First-principles data

- PuNiC2 (Amm2), (010) surface, 4.5 Å film: rVV10 (remark: doubtful: it includes the strain energy of another functional's geometry) surface formation energy 2.08 J/m2